First-principles data

Compound  Space group  Case  Functional  Remark  Result
amorphous 4:1:1 indium-gallium-zinc oxide  -  O atom (bonded to 2 In and 1 Ga at 1.90 to 2.07 Å), quenched sample no. 3, free of defects  LAK on r2SCAN geometries  such values missed their lab check; a learned potential made the glass  electric quadrupole coupling constant C_Q of the O-17 nucleus 4.49 MHz
Hf(MeCp)2Me(OMe) adsorbed on W(110), with half a layer of O in threefold hollows (2×1)  -  0.59 intact molecules per nm²  rev-vdW-DF2  at best metastable, as a reacted form is lower in r2SCAN+rVV10  closest bonding distance of adsorbate C to surface W 2.34 Å
amorphous In-Zn oxide (In:Zn = 1:3)  -  Zn atom (bonded to 4 O at 1.87 to 2.03 Å), defect-free, quenched sample 3  r2SCAN with semicore states  such values missed their lab check; a learned potential made the glass; the sign means little, as η is near 1  ⁶⁷Zn quadrupole coupling constant (C_Q) -25.0 MHz
H loss from cyclo[CH2CH2CH2CH2CH2CH]* to the surface, giving cyclo[CH2CH2CH2CH2CHCH]* + H*, on Rh(211)  -  -  harmonic transition-state theory on RPBE//rev-vdW-DF2  -  lg(k_fwd/s⁻¹) at 200 °C 10.6; lg(k_fwd/s⁻¹) at 300 °C 11.1; lg(k_fwd/s⁻¹) at 400 °C 11.4; 300 °C reverse rate constant per site at unit coverages, log10(k/s⁻¹) 6.5
Mo2 N1  I4_1/amd, No. 141  Ru diffusion by exchange with a vacancy, Mo sublattice, paired with V_Mo, rich limits at the elemental references or the onset of spontaneous vacancy formation, other compounds not considered  PBEsol on r2SCAN geometries  the same calculation in r2SCAN missed its lab check; the host's order may not be its lowest; the perfect host can distort, which makes this less sure; may not be converged with the cell's size; a lower path may be missing; diffusion in real samples may be far faster  activation energy for diffusion including vacancy formation in the molybdenum-rich limit 2.66 eV; activation energy for diffusion including vacancy formation in the nitrogen-rich limit 2.36 eV
indium cluster (n = 4) on a graphene support  -  minimum-energy piled-up or vertical arrangement  r2SCAN+rVV10  -  d_min(In-In) in the cluster 2.95 Å; minimum distance to surface C atoms 3.29 Å; total Bader charge of the cluster 0.42 e; cluster-projected net spin moment, Hirshfeld scheme 2.2 Bohr magnetons; cluster/support interaction energy with the isolated cluster kept at its adsorbed geometry (positive for attraction) 0.71 eV
amorphous SiO2 slab bearing 4.1 OH per square nanometer of surface  -  band of the C-H stretch of CH bonded to two C (5 modes per cell) at the reacting site after the step O-H* + SiPh(OMe)3 → O-SiPh(OMe)2* + MeOH, computational cell 1.5 nm² in area  r2SCAN+rVV10  one small patch, and a learned potential made the glass; the product may have lower forms  mean bond distance of the stretching bonds 1.086 Å; Cartesian interatomic force constant along the bond 32.0 eV/Å²
2 QL α-In2Se3 film (AcBbA BcCaB from bottom to top, four-coordinate sides face to face)  -  strain: -4% biaxial, stacking order: bottom → top, anions: uppercase  rev-vdW-DF2  not checked against measurements; a layer's own planes slip at some shifts, so it may keep its form only by symmetry  calculated band-gap energy 0.42 eV
low-density a-InGaZnO4 model with ρ = 5.24 g·cm⁻³  -  hydroxyl's O at interstitial H (charge +1)  LAK with a full core hole on r2SCAN geometries  such values missed their lab check; a learned potential made the glass; some sites aren't minima in HSE06; some sites include a lasting rearrangement of the glass  average oxygen K-edge X-ray absorption threshold of 16 sites, taken where the cross section reaches 0.25 Mb with 1 eV broadening and calibration against the measured peak of ZnO 533.39 eV; O K-edge onset (σ = 0.25 Mb, 1 eV broadening, calibrated to expt. ZnO peak, min. of 16 sites) 532.70 eV; O K-edge onset (σ = 0.25 Mb, 1 eV broadening, calibrated to expt. ZnO peak, max. of 16 sites) 533.97 eV; variability (1 SD) of the O K-edge absorption threshold across 16 sites 0.37 eV; site-averaged oxygen K-edge X-ray absorption onset for the 3 atoms bound to 1 gallium and 1 zinc (taken at 0.25 Mb after 1 eV broadening and calibration to the experimental peak of ZnO) 533.73 eV; site-averaged oxygen K-edge X-ray absorption onset for the 3 atoms bound to 2 indium and 1 zinc (taken at 0.25 Mb after 1 eV broadening and calibration to the experimental peak of ZnO) 533.33 eV
gaseous B(vinyl)2  -  name: divinylboron  B2GP-PLYP-D3(BJ)//ωB97X-D3(BJ)  not checked against measurements  anion VDE 0.78 eV
clean Cu(111) surface  -  reaction [C5H3N]H* + RuO4 → [C5H3N]ORuO2(OH)* at a full inhibitor layer of pyridine (bound by pyridine → C5H4N* + ½ H2; 4.7 per nm²), 1.48 nm² of surface per supercell  r2SCAN+rVV10  -  Bader atomic charge of the C atom taking part in the reaction, at the transition state 0.21 e; Bader atomic charge of the H atom taking part in the reaction, at the transition state 0.08 e
substitutional N at the O site in a-InGaZnO with In:Ga:Zn = 1:3:2  -  threefold O site in the pristine host, with Ga at 1.85 Å and In at 2.09 and 2.09 Å  HISS  a learned potential made the glass; not checked against measurements, and a related check on crystals missed; a single hole may be bound too weakly; one site in one model  donor ionization energy (0/+) 1.15 eV; E_CBM - E(−/0) 0.92 eV; E(0/+) - E_VBM 2.69 eV; acceptor ionization energy (−/0) 2.93 eV